{"compound": "CaRh2Ge2", "space_group": "I4/mmm", "system": "neutral Ge vacancy, 25-atom cell, from the pure elements", "method": "r2SCAN+SOC", "remark": "doubtful: it includes the strain energy of another functional's geometry", "formation energy E_f [eV]": 3.1}
{"compound": "tetragonal intermetallic TaWIr6", "space_group": "P4/mmm", "system": "neutral Ta-on-Ir antisite (TaIr) (site 1 of 2), 32-atom host supercell, chemical potentials taken from the elemental phases", "method": "DFT (r2SCAN)", "formation energy E_f [eV]": 0.3}
{"compound": "orthorhombic Ir6Zn5Ge (iridium zinc germanide)", "space_group": "Cmmm", "system": "neutral Zn vacancy (VZn) (site 3 of 3), 36-atom host supercell, chemical potentials taken from the elemental phases", "method": "DFT (PBEsol)", "formation energy E_f [eV]": 2.6}
{"compound": "trigonal TiSnS3Se", "space_group": "P3m1", "system": "neutral S vacancy (VS) (site 2 of 6), 36-atom host supercell, chemical potentials taken from the elemental phases", "method": "DFT-LDA", "remark": "doubtful: it includes the strain energy of another functional's geometry", "formation energy E_f [eV]": 1.7}
{"compound": "tetragonal intermetallic MnPdNi2", "space_group": "P4/mmm", "system": "neutral Ni vacancy (VNi), 32-atom host supercell, chemical potentials taken from the elemental phases", "method": "DFT (PBEsol)", "formation energy E_f [eV]": 1.8}
{"compound": "triclinic AsNbO4", "space_group": "P-1", "system": "neutral native Nb interstitial (Nb_i), 36-atom host supercell, chemical potentials taken from the elemental phases", "method": "r2SCAN+D3(BJ)-ATM", "remark": "doubtful: it includes the strain energy of another functional's geometry", "formation energy E_f [eV]": 0.2}
{"compound": "trigonal intermetallic Hf3Co2Ga4", "space_group": "P3", "system": "neutral Hf-on-Ga antisite (HfGa) (12-fold site), 27-atom host supercell, chemical potentials taken from the elemental phases", "method": "DFT (PBEsol)", "formation energy E_f [eV]": 1.1}
{"compound": "trigonal ZrMoSeTe3", "space_group": "P3m1", "system": "neutral Zr-on-Mo antisite (ZrMo), 24-atom host supercell, chemical potentials taken from the elemental phases", "method": "TM", "remark": "doubtful: it includes the strain energy of another functional's geometry", "formation energy E_f [eV]": -1.2}